Simulation summary

Compound; Symmetry; System; Method; Remark; Result
cubic Al₂Y; Fd3̄m, cubic; Oᵢ–V_Al; r2SCAN; not checked against measurements; "formation energy relative to that of O's most stable site (extreme Al-rich limit, where a native defect costs no energy) 2.09 eV; formation energy relative to that of O's most stable site (extreme Y-rich limit, where a native defect costs no energy) 0.74 eV; formation energy relative to that of O's most stable site (chemical potentials midway between their two extremes) 1.41 eV"
hexagonal Zr₄Al₃; P6/mmm, hexagonal; Oᵢ–V_Al; PBEsol; "not checked against measurements; a lower pair with a displaced host atom isn't counted"; "formation energy relative to that of O's most stable site (extreme Zr-rich limit, where a native defect costs no energy) 0.60 eV; formation energy relative to that of O's most stable site (extreme Al-rich limit, where a native defect costs no energy) 2.18 eV; formation energy relative to that of O's most stable site (chemical potentials midway between their two extremes) 1.39 eV"
HfSi2; Cmcm; interstitial O next to a vacancy of Hf; r2SCAN; not checked against measurements; "formation energy relative to that of O's most stable site (extreme Hf-rich limit, where a native defect costs no energy) 2.20 eV; formation energy relative to that of O's most stable site (extreme Si-rich limit, where a native defect costs no energy) 0.00 eV; formation energy relative to that of O's most stable site (chemical potentials midway between their two extremes) 0.81 eV"
monoclinic Al₈Mo₃; C2/m, monoclinic; Oᵢ–V_Al, Al vacancy on Wyckoff 4i, NN Al at 2.65 Å, β = 101°; PBEsol; not checked against measurements; "formation energy relative to that of O's most stable site (extreme Al-rich limit, where a native defect costs no energy) 2.98 eV; formation energy relative to that of O's most stable site (extreme Mo-rich limit, where a native defect costs no energy) 0.73 eV; formation energy relative to that of O's most stable site (chemical potentials midway between their two extremes) 1.31 eV"
Al3Ni; Pnma; interstitial O next to a vacancy of Al, vacancy on the 4c Al site; RPBE; "not checked against measurements; a lower pair with a displaced host atom isn't counted"; "formation energy relative to that of O's most stable site (extreme Al-rich limit, where a native defect costs no energy) 2.18 eV; formation energy relative to that of O's most stable site (extreme Ni-rich limit, where a native defect costs no energy) 0.83 eV; formation energy relative to that of O's most stable site (chemical potentials midway between their two extremes) 1.11 eV"